Crystal & Case & Functional & Remark & Result \\
\hline
isolated TiO$_{2}$(101) slab of 6 cation layers cleaved from bulk anatase (I41/amd) & 2×1 cell, bare, doped with 2 Gd for Ti and 1 O vacancy per 39 Å² cell, dopants in the outermost cation layer & r²SCAN+rVV10 & not checked against measurements & solution energy (taking up bixbyite Gd2O3 and giving off rutile TiO2) 0.582 eV per Gd; doping-induced change in the vacuum level difference (dopant-side surface minus opposite surface) -1.33 eV \\
a free-standing (-111) film of 6 cation layers cut from monoclinic (P21/c) ZrO2 & with 2 H2O taken up on each face, doped with 2 Gd for Zr and 1 O vacancy per 44 Å² cell, dopants in the second cation layer & r²SCAN on r²SCAN+rVV10 geometries & not checked against measurements & dissolution energy of bixbyite Gd$_{2}$O$_{3}$ with displaced host cations forming monoclinic ZrO$_{2}$ 0.447 eV per Gd \\